DFT results

clean (100) surface of aluminum, recoil ejection of Al from the surface, outward impulse perpendicular to the surface on the uppermost Al atom with 8 Al–Al bonds to the slab, recoil energy 4.473 eV, 0 K cell of area 1.27 nm², single simulation by r2SCAN molecular dynamics => local magnetic moment in the atomic spheres of the Al at 83.69 fs 0.00 μB, local magnetic moment in the atomic spheres of the Al at 105.64 fs 0.00 μB